First-principles data

Task: estimate the DFT-HSE06 result for the Cu(Sn) defect in columbite-type SnO2 (site fraction 1/16).
Answer: ΔE_sub 7.00 eV

Task: estimate the PET-OMat-S (machine-learned potential) result for the Ir(Rh) defect in Al3Rh (space group P42/mnm) (site fraction 1/8).
Answer: ΔE_sub -0.03 eV

Task: estimate the DFT-HSE06 result for the Ag(Sc) defect in Sc2C (space group P-3m1) (site fraction 1/18).
Answer: average DOS within approximately ±0.4 eV of the Fermi level 0.445 states/eV per atom

Task: estimate the DFT-HSE06 result for Lu substituting for Ba in scheelite-type BaWO4 (space group I41/a) (1 in 4).
Answer: theoretical maximum gap around the Fermi energy 4.147 eV, theoretical energy of the lowest unoccupied state relative to the highest occupied state 0.187 eV and maximum spin magnetic moment on a single atom 0.609 Bohr magnetons

Q: What does r2SCAN+D3(BJ)-ATM give for Cl substituting for F in alpha-cristobalite BeF2 (space group P41212) (1 in 16)?
A: The theoretical maximum gap around the Fermi energy is 7.322 eV and the theoretical energy of the lowest unoccupied state relative to the highest occupied state is 7.322 eV.

Task: estimate the AM05 result for a (110) film of Co2Pt (about 7 Å thick ({100} on the underlying cubic axes)).
Answer: vacuum work function 4.73 eV

Q: What does rVV10 give for an isolated sheet of NbS2 (space group P-6m2) (1-layer-thick film)?
A: The cleavage energy is 0.46 J m⁻².

Task: estimate the PBEsol+D3 result for the neutral V(O) defect in Bi2Ba4O (space group P21/m) (28-atom supercell).
Answer: net magnetic moment of the simulation cell (spin only) 0.000 Bohr magnetons and maximum spin magnetic moment on a single atom 0.000 Bohr magnetons

Q: What does DFT-r2SCAN give for the neutral V(Ni) defect (next to 1 Co, 7 Cu and 4 Ni) in Cu5Ni2Co (space group Pm) (32-atom supercell)?
A: The average DOS within approximately ±0.4 eV of the Fermi level is 0.619 states/eV per atom, the degree of spin polarisation around E_F is -47.25 %, the net magnetic moment of the simulation cell (spin only) is 11.07 Bohr magnetons and the maximum spin magnetic moment on a single atom is 2.053 Bohr magnetons.

Task: estimate the DFT-HSE06 result for a (110)-oriented GaPdLa2 surface (space group P4/mmm) (12.9 Å thick layer).
Answer: vacuum work function 2.76 eV

Q: What does DFT-PBEsol give for PdCu4 (space group C2/m) (remark: doubtful: it relaxed to a cell whose proportions differ from the given one's by over 8%)?
A: The bulk modulus B is 176 GPa.

Task: estimate the HSE12s result for a (001)-oriented Sn6Ni4Y surface (space group I-42m) (13.9 Å thick layer).
Answer: theoretical bandgap 0.00 eV